Computed values

The (10-10) surface of YGa3Al2 (space group P-3m1) (7.8 Å film) was studied in r2SCAN+SOC, where its average DOS within approximately ±0.2 eV of the Fermi level equals 0.326 states/eV per atom. KAgF5 (space group C2/m) was studied in mBEEF, where its average DOS within approximately ±0.2 eV of the Fermi level equals 0.073 states/eV per atom. Within PBEsol+SOC, tetragonal UPAs (space group P4/nmm) is found to have an average DOS within approximately ±0.2 eV of the Fermi level of 1.680 states/eV per atom, a highest spin moment of any atom of 0.907 μ_B and a maximum absolute local orbital moment of 1.282 μ_B. Within hybrid DFT (HSE06), tetragonal Sn₂Pd₂Y (space group P4/nmm) is found to have an average DOS within approximately ±0.2 eV of the Fermi level of 0.427 states/eV per atom.